We ran SCAN+rVV10 on AlIn4P2Sb3 [Cm] (remark: doubtful: it includes the strain energy of another functional's geometry) and found that its formation enthalpy is -0.2 eV per atom.
We ran PBEsol on the Zr_Hf defect in hexagonal CuHfSn [No. 186] (1 in 12) and found that its substitution energy is -0.4 eV.